compound	space group	theory	result
Cr5 Cs1 Se6 Te2	C2/m	r2SCAN meta-GGA	magnetization M 1.07 μB per atom
Cs5 Cu1 Se3	I4/mcm	DFT (PBE)	average volume per atom 45.7 A^3/atom